Computed values

Within PBEsol, CsGaCl3 (Pm-3m) (started as P1) is found to have a ΔE (vs. Pm-3m phase) of 0.00 meV atom⁻¹, a VRH Poisson's ratio of 0.298, a longitudinal wave velocity of the polycrystalline aggregate of 3.885 km/s, a polycrystalline transverse sound velocity of 2.083 km/s and a ΘD (elastic) of 232.6 K.
lanthanum antimonide (F-43m, #216) was studied in RPA@r2SCAN, where its ΔE (vs. Pm-3m phase) equals 300.9 meV atom⁻¹.
Within PET-OMat-S (machine-learned potential), PbHfS3 (R3m) is found to have a ΔE (vs. Pm-3m phase) of -112.2 meV atom⁻¹.